First-principles data

Task: estimate the harmonic transition-state theory on r2SCAN+rVV10//rev-vdW-DF2 result for SiH3Cl* scission to SiH2Cl* + H* over Ni-terminated δ-phase Ni2Si (100) (lattice axes b < a < c) carrying 2.9 preadsorbed PF3 per nm² (1.05 nm² of surface per periodic cell) (remark: the same calculation in rev-vdW-DF2 missed its lab check on clean surfaces' barriers).
Answer: log10 of the reactive sticking coefficient at 300 °C, neglecting site blocking by the layer 0.0